Computed values

Formula, Symmetry, Method, Result
Cu2MgMn4(PO4)6, C2, r2SCAN+U, formation enthalpy -2.17 eV atom⁻¹
KBeAcF6, P21/m, r²SCAN, hole effective mass along b 3.1 m_0; hole effective mass at 3° from [10−1] 19 m_0; hole effective mass at 10° from [101] 30 m_0
RbPbVCl₆, "P312, #149", r2SCAN+U+rVV10 shifted to the HSE06 gap, n(0) 1.79; ε_∞ 3.20; refractive index at a wavelength of 589 nm 1.85; static electronic birefringence 0.088; optical anisotropy Δn (589 nm) 0.130; absorption threshold for vertical transitions at α = 1 μm⁻¹ 2.54 eV
BiCr₂SbO₈, "Cmmm, #65", r2SCAN+U, calculated E_g (direct) 0.75 eV; calculated E_gap with SO coupling 0.78 eV